Computed values

We ran DD-PBE0 on HSE06 geometries on an O monovacancy next to Zr-site Y in HfZrO4 (Pc) (polar orthorhombic phase, Hf and Zr in alternate (001) planes, charge 0, spin 1/2, on the O site with 1 Hf and 2 Zr at a mean 2.11 Å, about C1 symmetry, nucleus: Zr with 6 O at 2.01 to 2.25 Å, 3.59 Å from the atom with the most spin) (remark: the isotropic part is numerically unsure by about 3 MHz; the isotropic part lacks core polarization) and found that its a_iso(⁹¹Zr) is -37.7 MHz.